{"formula": "amorphous oxide with a metal composition of In:Ga:Zn = 3:1:1", "case": "O atom (bonded to 2 In and 2 Zn; 3.72 Å from the defect) at an O vacancy holding two H (charge +2; as one H on metal and a hydroxyl; the missing O was bonded to 2 In and 2 Zn; nearest metals In at 2.0 Å, Zn at 2.2 Å, In at 2.4 Å, Zn at 2.7 Å and Zn at 3.1 Å)", "xc": "LAK on r²SCAN geometries", "remark": "such values missed their lab check; a learned potential made the glass; the sign means little, as η is near 1", "C_Q(¹⁷O) [MHz]": 2.46}
{"formula": "the sixth transition state in the aqueous cleavage of the Si-N bond of Si(NH2)2F-NHSiH3 (a cluster model of silicon nitride) by acid hydrolysis with H3O⁺", "case": "3 further explicit waters, etchant at 1 mol/L, associative path; at this point: Si-N breaks", "xc": "B3LYP-D4/C-PCM", "d(Si–N) for the bond to the leaving group [Å]": 2.877, "imaginary-mode frequency νi (magnitude) [cm-1]": 54}
{"formula": "Σ = 11 (113) symmetrical [1-10] tilt boundary in f.c.c. copper", "xc": "PBEsol + Landauer transport", "remark": "the same calculation in r2SCAN missed its lab check", "specific resistance [fΩ m²]": 0.0650, "mean electron reflection probability [%]": 6.88, "Landauer conductance per unit cross-sectional area [×10¹⁵ S/m²]": 1.058}
{"formula": "amorphous SiO2 dried to 1.4 free OH per nm², with strained Si atoms exposed", "case": "reaction [C6H5N]H* + MoCl5 → [C6H5N]MoCl4* + HCl at a full inhibitor layer of aniline (bound by aniline → C6H6N* + H*; 1.4 per nm²), less one molecule per cell,, 1.45 nm² of surface per supercell", "xc": "r²SCAN+rVV10", "remark": "not checked against measurements; one patch of a glass that a learned potential made; the slab has a lower form", "TS energy relative to separated reactants [eV]": 0.92, "Ea from the adsorbed state [eV]": 1.94, "ΔE_rxn (separated reactants → adsorbed products) [eV]": -0.35, "overall reaction energy, separated reactants to separated products [eV]": -0.08}
{"formula": "Si0.5Ge0.5(100)-(2×1), with one Cl on each dimer atom", "case": "etch step (*Ge)SiCl3 + *Ge-Cl → *Ge-*Ge + SiCl4(g), where the two that stay were already bonded before the step (SiCl4 leaving, with a neighbour's Cl; once the site has reacted with 2 HCl), at the Si that starts bonded to Cl at 2.03, Cl at 2.03, Cl at 2.04 and Ge at 2.43 Å, whose 2.43 Å bond breaks, 1.22 nm² cell", "xc": "r²SCAN+rVV10", "remark": "includes the strain of a crowded layer; one random arrangement of the alloy", "dipole change Δμ per cell along the outward surface normal (TS minus starting surface) [e Å]": 0.22, "Hirshfeld charge on the reacting Si atom at the transition state [e]": 0.33, "Hirshfeld charge on the reacting Cl atom at the transition state [e]": 0.00}
{"formula": "aqueous conversion of [LaF(H2O)8]²⁺ (capped square antiprismatic, singlet) to [LaF(H2O)7]²⁺ (dodecahedral, singlet)", "case": "H₂O(l) used to balance the equation", "xc": "ωB97M-V/SMD//B3LYP-D4 with no outer waters", "remark": "not checked against measurements", "standard Gibbs energy change (ΔG°, 25 °C) [kJ/mol]": -4.6}
{"formula": "cubic rhodium aluminide", "sg": "Pm-3m", "case": "interstitial aluminum (Al_i)", "xc": "r²SCAN + transition-state theory with r²SCAN vibrations", "remark": "this method missed its lab check on diffusion in compounds; a lower path may exist", "log10(D_defect / cm² s⁻¹) at 300 °C": -4.8}
{"formula": "elementary step BHN(C(CH3)(NCH3))(CH3)* → BN(C(CH3)(NCH3))(CH3)* + H* on the (111) surface of rhodium", "xc": "rev-vdW-DF2", "remark": "this method missed its lab check", "energy barrier for the surface reaction from the adsorbed initial state [eV]": 0.12}
{"formula": "hydroxylated m-ZrO2(-111) surface (4.5 bridging OH/nm²)", "case": "reaction [C4H10O3P]H* + Hf(NMe2)4 → [C4H10O3P]Hf(NMe2)3* + HNMe2 (Hf(NMe2)4 = tetrakis(dimethylamido)hafnium) at a full inhibitor layer of butylphosphonic acid (bound by BuPO3H2 + OH* → PC4H10O3* + H2O; 4.5 per nm²), less one molecule per cell,, A = 1.33 nm², P = 10 Pa", "xc": "transition-state theory on HSE06-D3(BJ)//r²SCAN+rVV10", "remark": "not checked against measurements; a chelated product may be lower; the reference layer relaxed to a lower form; with estimated vibrations", "Ea for desorption of the gaseous product (Arrhenius, 250 °C) [eV]": 0.68, "log10 of the desorption rate constant of the gaseous product in s⁻¹ at 250 °C": 12.9}
{"formula": "heavily doped InGaZnO4 (R3m) in which 1.4×10²¹ tin atoms per cm³ replace 11.1% of the gallium atoms", "case": "non-SOC calculation, crystal with distinct Ga and Zn layers, ordered array of charge-neutral dopants, undoped lattice constants from r2SCAN", "xc": "LAK on r²SCAN geometries", "remark": "not checked against measurements", "theoretical energy gap of the pure host crystal [eV]": 1.981}
{"formula": "gas-phase ion-pair formation e⁻ + V(OiPr)2 → V(OiPr)⁺ + OiPr⁻ + e⁻", "xc": "PBE0-D3(BJ)//ωB97X-D3(BJ)", "remark": "not checked against measurements", "thermodynamic threshold energy at 0 K [eV]": 9.41}
{"formula": "interstitial O near the interface of amorphous Al2O3 on amorphous InGaZnO4", "case": "5.3 Å into the amorphous InGaZnO4 from interface 2, bonded to 1 Ga + 1 O + 1 Zn at charge +2, bonded to 1 Ga + 2 In at charge -2", "xc": "DFT-HSE06", "remark": "one site in one model; not converged with the cell's size; its depth differs with its charge; this method missed its lab check", "U_eff (q = -1) [eV]": -0.69}
{"formula": "gas-phase ion-pair formation e⁻ + SiH2(NEt2) → SiH(NEt2)⁺ + H⁻ + e⁻", "xc": "ωB97M-V//ωB97X-D3(BJ)", "remark": "not checked against measurements", "thermodynamic threshold energy at 0 K [eV]": 9.13}
{"formula": "hexagonal cobalt metal", "sg": "P63/mmc", "case": "phosphorus atoms randomly occupying cobalt lattice sites, 6.2 per 100 host sites, ferromagnetic initial configuration, static lattice, directionally averaged", "xc": "LDA + Kubo-Greenwood on PBEsol geometries", "remark": "not checked against measurements; functionals differ widely on it", "residual electrical resistivity of the up-spin subband alone (initial moments taken as spin up) [micro-ohm cm]": 65, "single-spin-channel residual resistivity ρ0 (spin antiparallel to the initial magnetisation) [micro-ohm cm]": 130}
{"formula": "Fd-3m Si_(1−x)Bi_x with x = 1.56% (7.7×10²⁰ substitutional Bi atoms per cm³)", "case": "periodic neutral impurities, r2SCAN lattice of the undoped host, spin-orbit coupling neglected", "xc": "DFT-r2SCAN", "remark": "the same calculation in HSE06 missed its lab check", "theoretical doping-induced change in the separation of the host-like conduction and valence band edges [eV]": -0.058}
{"formula": "free-standing (110) slab of monoclinic (P21/c) HfO2 with 8 cation layers", "case": "under +3% biaxial strain, clean surfaces", "xc": "one-shot HSE06 on r²SCAN+rVV10 orbitals and geometries", "remark": "not checked against measurements", "surface energy σ (mean of both faces, relative to the equally strained crystal) [J/m²]": 1.43, "relative energy (unstrained monoclinic P21/c bulk taken as zero) [meV per cation]": 505.8, "E_rel of the parent bulk at equal strain (ref. unstrained bulk m-phase, P21/c) [meV per cation]": 58.0}
{"formula": "germanium", "sg": "Fd-3m", "case": "ordered alloy with boron at a site fraction x = 1/16 on the germanium sublattice, Ge15B (F-43m), uncharged cell, stretched in the [111] direction with all other strains free to relax", "xc": "DFT-r2SCAN", "d(Ge–B) of the most stretched bond at tensile strain ε = 0% [Å]": 2.176, "d(Ge–B) of the most stretched bond at tensile strain ε = 1% [Å]": 2.192, "d(Ge–B) of the most stretched bond at tensile strain ε = 2.5% [Å]": 2.217, "d(Ge–B) of the most stretched bond at tensile strain ε = 5% [Å]": 2.265, "d(Ge–B) of the most stretched bond at tensile strain ε = 7.5% [Å]": 2.324, "d(Ge–B) of the most stretched bond at tensile strain ε = 10% [Å]": 2.398}
{"formula": "InGaZnO4 with an amorphous structure", "case": "O atom (bonded to 2 In, 1 Ga and 1 Zn; 3.87 Å from the defect) at interstitial H (charge -1; as a hydroxyl; nearest metals Ga at 2.4 Å, In at 2.6 Å, Ga at 2.7 Å, Zn at 2.8 Å and In at 3.3 Å)", "xc": "DFT-r2SCAN", "remark": "not checked against measurements; a learned potential made the glass; it may ionize in a larger cell; metals trap two of the electrons, and in HSE06 such forms are almost never as stable as charge +1; without the cell's charged background, about 0.2 eV higher per unit of positive charge; with the core hole its sign may differ", "initial-state O 1s core-level binding energy shift relative to the O average in the defect-free film [eV]": 0.29, "O 1s binding energy shift without final-state effects, relative to the same atom in the absence of the defect [eV]": -0.16}
{"formula": "O substituting for one Ni atom at a depth of 1.7 Å in Ni/Si-terminated NiSi(111)", "case": "axis convention b < a < c, O relaxes away from the substitutional site", "xc": "rev-vdW-DF2", "remark": "metastable, as the impurity lies lower away from the site", "O height above the topmost atoms of the clean surface [Å]": -0.14, "O displacement from the ideal lattice site [Å]": 1.90, "O–Si nearest-neighbour distance [Å]": 1.70, "Bader effective charge of O [e]": -1.53, "maximal displacement magnitude among host atoms [Å]": 0.31}
{"formula": "reaction Al(EtCp)Cl* → Al(EtCp)* + Cl* on Al-terminated RuAl(100)", "xc": "harmonic transition-state theory on RPBE//rev-vdW-DF2", "remark": "a lower minimum than the products' lies just after the saddle", "log₁₀(k_−1/s⁻¹), reverse step, per site with θ = 1 for each reacting adsorbate, T = 300 °C": 11.4}
{"formula": "the reaction CH3NH2* → CH3NH* + H* on Ir(111)", "xc": "rev-vdW-DF2", "N-H bond length in the transition state (breaking bond) [Å]": 1.63, "abs(ν_imag) at the TS, rigid slab [cm-1]": 912, "transition-state net Bader charge of the adsorbate [e]": -0.04, "change in forward activation energy on including zero-point energy [eV]": -0.25}
{"formula": "hexagonal elemental ruthenium", "sg": "P63/mmc", "case": "isolated [0001] nanowire with a diameter of 1.22 nm, made, 37-atom repeat unit, axial transport at 300 K, atomic-sphere projection", "xc": "DFT-r2SCAN", "remark": "magnetic here, unlike the bulk, perhaps spuriously; functionals differ widely on its moments; the k-mesh may miscount a channel", "ballistic conductance fraction at undercoordinated sites [%]": 67.0}
{"formula": "Mo(110)-(2×1) with 0.5 ML of O in threefold hollow sites", "case": "C atom (bonded to H, 2 C and Mg; C-C 1.39 to 1.44 Å, C-Mg 2.40 Å) of intact adsorbed MgCp2, θ = 0.89 nm⁻²", "xc": "RPBE ΔSCF on r²SCAN+rVV10 geometries", "remark": "not checked against measurements; partly dissociated, with a bond stretched by over 18%", "core-level C 1s binding-energy shift (relative to C bonded to H, 2 C and Mg in gaseous MgCp2, after adding the adsorbate-free surface's work function) [eV]": -1.08}
{"formula": "otherwise H-covered Si(110)", "case": "reaction H2Se(g) → SeH* + H* (dissociative adsorption) at two bonded surface atoms (bare Si and bare Si), 1.25 nm² cell", "xc": "HSE06-D3(BJ)//r²SCAN+rVV10 with a CCSD(T) cluster correction", "remark": "r2SCAN+rVV10 missed its lab check on barriers", "activation barrier from the adsorbed state [eV]": 0.13, "transition state energy with respect to the isolated reactants [eV]": -0.68, "reverse activation barrier Ea(rev) [eV]": 2.25}